At the r2SCAN meta-GGA level, SrB4O7 (strontium tetraborate) (#31) shows a highest polar longitudinal frequency of 1347 cm-1.

At the r2SCAN meta-GGA level, Mg2Ag3SbO6 (#151) shows a highest polar longitudinal frequency of 727 cm-1.